First-principles data

| crystal | space group | system | functional | remark | result | experimental value |
|---|---|---|---|---|---|---|
| orthorhombic Au3SnNb8C4 | Imm2 | - | r²SCAN | - | heat of formation -0.5 eV atom⁻¹ | - |
| tetragonal Ti3HfC2N2 | P4mm | - | vdW-DF-C09 | - | electronic density of states near the Fermi level (within about 0.2 eV) 0.278 states/eV per atom | - |
| Pd5Sn | C2/m | - | MS1 | doubtful: it includes the strain energy of another functional's geometry | heat of formation -0.4 eV atom⁻¹ | - |
| AsP3 | R3 | neutral H interstitial, 36-atom cell | SCAN+rVV10 | - | calculated largest spacing between adjacent energy levels near the Fermi level 1.157 eV; calculated energy of the lowest unoccupied state relative to the highest occupied state 0.000 eV | - |
| Y3PtNi8 | Cm | neutral Y vacancy (next to 12 Ni, 1 Pt and 3 Y), 36-atom cell | HSE06 | - | electronic density of states near the Fermi level (within about 0.4 eV) 0.662 states/eV per atom | - |
| tetragonal CoRhY2C | P4/mmm | - | r²SCAN | - | length of lattice vector a 4.942 angstrom; unit-cell parameter c 3.533 angstrom | - |
| rhombohedral Sb4Te3 | R-3m | selenium at the tellurium position (site 1 of 3), 4.17% Se | rVV10 | - | length of lattice vector a 4.395 angstrom; unit-cell parameter c 84.52 angstrom; ⟨d⟩ from the doped site to its 6 NNs 3.150 angstrom; relative variation of the volume per atom -0.475 % | - |
| Y2SiSe | R-3m | (11-20) surface, 10.1 Å film | r²SCAN | - | E_surf 1.4 J m-2 | - |
| tetragonal La2MgSi2 | P4/mbm | cerium at the lanthanum position, 1 in 12 | rVV10+SOC | - | electronic density of states near the Fermi level (within about 0.4 eV) 0.726 states/eV per atom; total spin magnetic moment of the cell 0.004 μ_B; maximum local spin moment 0.006 μ_B | - |
| Sr3V2O8 | R-3m | Al substituting for V, 1 in 8 | HSE06 | - | calculated largest spacing between adjacent energy levels near the Fermi level 3.377 eV; calculated energy of the lowest unoccupied state relative to the highest occupied state 1.530 eV; total spin magnetic moment of the cell 2 μ_B; maximum local spin moment 0.540 μ_B | undoped Sr3V2O8 (rhombohedral, R-3m): optical gap 3.85 eV (fundamental absorption boundary, optical absorption) |
| BiSb3Se6 | P21/m | S substituting for Se (site 4 of 6), 1 in 24 | LDA | doubtful: it includes the strain energy of another functional's geometry | ΔE_sub -0.2 eV | - |
| cubic CuCo3Mo4Nb4Ti4 | P-43m | - | MACE-MPA-0 (machine-learned potential) | - | V/N 15 Å3/atom | - |
| (111) cubic Sn2Sc6O surface | Fm-3m | 15.3 Å film | r²SCAN | - | electron work function 3.8 eV | - |
| IrTiHf2O8 | - | (010) surface slab, about 10 Å thick ({110} on the underlying tetragonal axes) | HSE06 | - | calculated band-gap energy 0.0 eV | - |
| (001) orthorhombic RhTi2 surface | Cmcm | 6.5 Å film | HSE06 | - | calculated band-gap energy 0.0 eV | bulk RhTi2 (phase not stated): band gap 0 eV (a metal, no gap) |
| tetragonal NbTl2CsTe4 | I-42m | - | PBEsol | - | V/N 38 Å3/atom | - |
| hexagonal Ti4GeC2Bi | P-6m2 | - | PBEsol | - | electronic density of states near the Fermi level (within about 0.4 eV) 0.597 states/eV per atom | - |
| (101) tetragonal In2BaTe4 surface | P4/nbm | 13.6 Å film | r2SCAN+D3(BJ)-ATM | - | E_surf 0.5 J m-2 | - |
| orthorhombic Al4Ni3Co | Pmmm | tin at the aluminum position (next to 4 Co and 4 Ni), 1 in 16 | HSE06 | - | electronic density of states near the Fermi level (within about 0.4 eV) 0.264 states/eV per atom; spin polarization P close to the Fermi level -15.13 %; total spin magnetic moment of the cell 6.814 μ_B; maximum local spin moment 1.455 μ_B | - |
| CsCl-type FeSi | - | antimony at the silicon position, 1 in 16 | PET-MAD-S 1.6 (machine-learned potential) | - | ΔE_sub 3.7 eV | - |
| monoclinic SnMg2GeN4 | Pc | - | vdW-DF2 | - | calculated band-gap energy 2.1 eV | - |
| trigonal Sn4S6SeTe | P3m1 | - | HSE06+D3(BJ) | - | electronic density of states near the Fermi level (within about 0.4 eV) 0.116 states/eV per atom | - |
| (110) rock salt InAs surface | Fm-3m | 12.0 Å film | vdW-DF-cx | doubtful: it includes the strain energy of another functional's geometry | E_surf 0.8 J m-2 | InAs (F-43m): surface energy 0.43 J/m² (single crystal, (110) face, indentation) |
| (11-20) trigonal Ni3CoFe2 surface | P-3m1 | 6.2 Å film | r²SCAN | - | electron work function 4.1 eV | - |